{"compound": "polar orthorhombic (Pca21) HfO2 with Sc on 6.25% of the cation sites and compensating vacancies on 1.56% of the O sites", "system": "(001) film at +1% biaxial strain, one quasi-random Hf30Sc2O63 cell, single domain, axis 1 the long one and 3 along the polarization as counted from fluorite", "method": "DFT-r2SCAN", "remark": "not checked against measurements", "second-order elastic constant C44 [GPa]": 87, "second-order elastic constant C55 [GPa]": 77, "second-order elastic constant C66 [GPa]": 114}
{"compound": "polar orthorhombic (Pca21) HfO₂ with N on 3.12% of the anion sites and compensating vacancies on 1.56% of the O sites", "system": "zero stress, Hf₃₂O₆₁N₂ supercell, single domain, axis 1 ∥ long axis, axis 3 ∥ P (fluorite reference)", "method": "DFT (LDA)", "remark": "not checked against measurements", "second-order elastic constant C44 [GPa]": 91, "second-order elastic constant C55 [GPa]": 96, "second-order elastic constant C66 [GPa]": 133}
{"compound": "polar Pca2₁ phase of Hf₀.₅Zr₀.₅O₂ with 12.5 cat.% Gd and 12.5 cat.% Nb", "system": "zero stress, single Hf₁₂Zr₁₂Gd₄Nb₄O₆₄ SQS, single domain, axis 1 ∥ long axis, axis 3 ∥ P (fluorite reference)", "method": "DFT-PBEsol", "remark": "not checked against measurements", "second-order elastic constant C44 [GPa]": 78, "second-order elastic constant C55 [GPa]": 75, "second-order elastic constant C66 [GPa]": 114}
{"compound": "polar o-HfO₂ with 3.12% of the cations replaced by Pb and 1.56% of the O sites left vacant as compensation", "system": "zero stress, single Hf₃₁PbO₆₃ SQS, single domain, axis 1 ∥ long axis, axis 3 ∥ P (fluorite reference)", "method": "DFT (LDA)", "remark": "not checked against measurements", "second-order elastic constant C44 [GPa]": 92, "second-order elastic constant C55 [GPa]": 95, "second-order elastic constant C66 [GPa]": 130}